DFT results

formula, symmetry, case, functional, remark, result
a single Mo adatom on Ru(0001) with Ga in a quarter of its top layer, -, -, r²SCAN+rVV10, not checked against measurements; the slab's magnetism may be an artefact; the added element's arrangement is assumed, hopping diffusion barrier in the easiest direction 1.175 eV
amorphous phase of In-Ga-Zn-O with 1:4:1 cation stoichiometry, -, "Ga atom (bonded to 5 O; 3.09 Å from the defect) at an O vacancy holding one H (charge -1; as H on metal; the missing O was bonded to 1 In and 2 Ga; nearest metals Ga at 1.7 Å, In at 1.8 Å, Ga at 2.3 Å, Ga at 3.2 Å and Ga at 3.3 Å)", r²SCAN, "such values missed their lab check; a learned potential made the glass; metals trap two of the electrons, and in HSE06 such forms are almost never as stable as charge +1", quadrupole coupling C_Q of ⁷¹Ga -18.7 MHz; field-gradient asymmetry η 0.14
H2S on hydroxylated α-cristobalite SiO2(101) with 4.9 Q3 silanols per nm², -, "adsorbed without dissociation, 0.61/nm²", RPA@PBEsol//r²SCAN+rVV10, the same calculation in CCSD(T)-corrected RPA+rSE missed its lab check, adsorption energy (negative if bound) -0.31 eV
S at the coincidence interface of Ru(0001) with Al-terminated α-Al2O3(0001), -, "one impurity atom per 0.76 nm², near-coincidence match of 3:1 surface cells, in-plane rotation 30°, misfit accommodated by straining Al2O3 -1.6% and -1.6%", RPBE, "not checked against measurements; an idealized interface, with no sites tried inside the Al2O3; the cell's two interfaces act on each other across the thin layer; a lower structure may exist", segregation energy from a substitutional site in bulk Ru (negative if bound) (most stable site) -1.67 eV
reaction CCHCHC* → CHCHC* + C* on Mo/Si-terminated tetragonal MoSi2(110), -, -, optB88-vdW//rev-vdW-DF2, not checked against measurements, reaction energy (each species adsorbed separately) -0.02 eV
Pca2_1 ZrO2 (101) slab in vacuum (8 cation layers), -, "c-axis polarization, per 37 Å² cell: 1 extra F⁻ on the positive side, 1 F in place of O on the negative side", r²SCAN+rVV10, not checked against measurements, mean cation Bader charge in cation layer 1 (counted from the polarization's positive face) 2.63 e; mean cation Bader charge in cation layer 2 (counted from the polarization's positive face) 2.67 e; mean cation Bader charge in cation layer 3 (counted from the polarization's positive face) 2.68 e; mean cation Bader charge in cation layer 4 (counted from the polarization's positive face) 2.68 e; mean cation Bader charge in cation layer 5 (counted from the polarization's positive face) 2.68 e; mean cation Bader charge in cation layer 6 (counted from the polarization's positive face) 2.68 e
low-density a-InGaZnO4 model with ρ = 5.53 g·cm⁻³, -, "Ga atom (bonded to 4 O; 2.46 Å from the defect) at interstitial H (charge +1; as a hydroxyl; nearest metals Ga at 2.5 Å, In at 2.7 Å, In at 2.7 Å, In at 2.8 Å and Zn at 3.1 Å)", HSE06 on r²SCAN geometries, such values missed their lab check; a learned potential made the glass, quadrupole coupling C_Q of ⁷¹Ga 13.8 MHz
an adlayer of OH on Si-terminated Mo5Si3(110), -, 1.01 nm² cell, RPBE//rev-vdW-DF2, not checked against measurements, "mean formation energy per adsorbate (13.9 per nm², against H2O(g) and H2(g)) -0.32 eV"
gas-phase dissociative ionization e⁻ + Ga(EtCp)Me → Ga(EtCp) + CH3⁺ + 2 e⁻, -, -, PBE0-D3(BJ)//ωB97X-D3(BJ), not checked against measurements, thermochemical threshold energy at 0 K 10.35 eV
a-HfO2 (6.7 OH/nm²), -, "surface O atom (bonded to O and 3 Hf; 4.6 Å below the adsorbate-free surface's top heavy atom; one of 2 alike) beside reacted ClF3 (split into ClF (with no bond to the surface) and 2 × F (on Hf)), surface concentration Γ = 0.84 nm⁻²", HSE06 ΔSCF on r²SCAN+rVV10 geometries, "its lab check passed, but had no case like this; one small patch, and a learned potential made the glass; other products may be lower; less sure, as electrons probably drifted into a level that the hole pulls down", "core-level O 1s binding energy (from the vacuum level of the adsorbate-free surface, calibrated to one measured line) 536.86 eV; core-level O 1s binding-energy shift (relative to the substrate's own line) 2.51 eV"
the second intermediate in the aqueous cleavage of the Si-N bond of Si(OH)3-N(SiH3)2 (a cluster model of silicon nitride) by water (helped by ethylenediamine), -, "3 further explicit waters, etchant at 1 mol/L, associative path; at this point: adduct", ωB97M-V/SMD//B3LYP-D4, -, Si-N Wiberg bond order (bond to the leaving group) 0.37; intrinsic atomic orbital charge on the central Si 1.84 e; intrinsic atomic orbital charge on the leaving N -1.12 e
wurtzite Al0.75Sc0.25N containing 8.33 at.% gadolinium relative to total cations, -, "fully relaxed, single Al32Sc12Gd4N48 SQS, single domain", r²SCAN, the same calculation in r2SCAN+rVV10 missed its lab check, "piezoelectric constant d33 16.6 pm/V; piezoelectric constant d31 -6.4 pm/V; piezoelectric constant d15 -3.3 pm/V; piezoelectric constant d33,f of a clamped film (along c) 9.74 pm/V"
Si(100)-2×1 with the dangling bond of every dimer atom saturated by one F, -, "etch step (*O)2(*SiF)SiF + HF(g) → (*O)2SiF2 + *SiHF (HF breaking the Si-Si dimer bond; O inserted in two of its back bonds), 1.18 nm² supercell", RPBE//r²SCAN+rVV10, r2SCAN+rVV10 missed its lab check on barriers, activation barrier (from the adsorbed state) 1.61 eV; transition-state energy (relative to the separated reactants) 1.67 eV; reverse barrier 3.09 eV; overall barrier (largest rise from any state to a later one) 1.67 eV
amorphous phase of In-Ga-Zn-O with 4:1:1 cation stoichiometry, -, "O atom (bonded to 1 In, 1 Ga and 1 Zn; 3.94 Å from the defect) at an O vacancy holding one H (charge -1; as H on metal; the missing O was bonded to 3 In and 1 Ga; nearest metals In at 2.2 Å, In at 2.2 Å, Ga at 2.6 Å, In at 2.9 Å and In at 3.0 Å)", LAK on r²SCAN geometries, "such values missed their lab check; a learned potential made the glass; metals trap two of the electrons, and in HSE06 such forms are almost never as stable as charge +1; includes a lasting rearrangement of the glass", quadrupole coupling C_Q of ¹⁷O 4.40 MHz
the gas-phase dissociative ionization e⁻ + SiHMeCl2 → SiMeCl2 + H⁺ + 2 e⁻, -, -, ωB97M-V//ωB97X-D3(BJ), not checked against measurements, thermochemical threshold energy at 0 K 17.41 eV
Y2Au2In, P4/mbm, relaxed using the r2SCAN functional, r²SCAN + SOC + Boltzmann transport with a constant relaxation time, the same calculation in r2SCAN missed its lab check on Hall coefficients for a constant mean free path; the mean Hall coefficient's sign depends on the scattering that is assumed; so anisotropic that a polycrystal's value can lie far from the mean, ordinary weak-field Hall coefficient at 295 K (negative if electron-like) (field along a) -0.908 ×10⁻¹⁰ m³/C; ordinary weak-field Hall coefficient at 295 K (negative if electron-like) (field along c) -6.47 ×10⁻¹⁰ m³/C; ordinary weak-field Hall coefficient at 295 K (negative if electron-like) (averaged over directions) -2.76 ×10⁻¹⁰ m³/C